With DFT-PBE, we obtain for an atomically thin sheet of MoVSe2Te2 (remark: doubtful) a work function of 5.0 eV. With DFT-PBE, we obtain for an atomically thin sheet of ReMoS4 (ε_biax = +4% in plane) a work function of 4.4 eV. With DFT-PBEsol, we obtain for an atomically thin sheet of VMoS4 a work function of 5.4 eV. Calculations on an atomically thin sheet of WNbS4 with MS2 yield a work function of 6.0 eV. Calculations on an atomically thin sheet of InBiTe3 with DFT (LDA) yield a work function of 5.6 eV. With DFT-PBE, we obtain for an atomically thin sheet of ZrSeTe (remark: doubtful) a work function of 4.9 eV. Calculations on an atomically thin sheet of SnHfS2Se2 (ε_biax = -0.8% in plane) with vdW-DF-C09 yield a work function of 6.1 eV. Calculations on a sheet of SnGeBi4Se8 (+0.5% biaxial strain in its plane) with vdW-DF-cx (remark: doubtful) yield a work function of 5.7 eV. Calculations on an atomically thin sheet of WVS2Se2 (lattice fixed to that of NbWS2Se2) with DFT-PBE yield a work function of 5.6 eV. Calculations on an atomically thin sheet of MoZrSe2Te2 with DFT (LDA) (remark: doubtful) yield a work function of 4.8 eV. With DFT-PBE, we obtain for an atomically thin sheet of NbTe2 a work function of 4.6 eV. With DFT-PBEsol, we obtain for an atomically thin sheet of TiSTe (ε_biax = +3% in plane) a work function of 5.0 eV.